| Crystal | Space group | Case | Functional | Energy relative to the R3c ordering [meV/atom] |
|---|---|---|---|---|
| AlGaO3 | R32, #155 | R32 order with 88% unlike pairs | PBEsol | 9.400 |